Simulation summary

compound	case	method	remark	C-H bond distance [Å]	C-N bond distance [Å]	lower end of the C–C bond-length range [Å]	max. C-C bond distance [Å]	perpendicular height above the outermost heavy atom of the adsorbate-free substrate [Å]
α-cristobalite SiO2(101) with 4.9 single silanols per nm²	C atom (in C9H22N3, which has no bond to the surface; bonded to H, N and 2 C; one of 2 alike) of reacted N,N'-diisopropyl-N'',N''-dimethylguanidine (turned into C9H22N3 (with H from the slab, with no bond to the surface)), coverage 0.61 per nm²	r2SCAN+rVV10	other products may be lower	1.10	1.47	1.52	1.53	2.2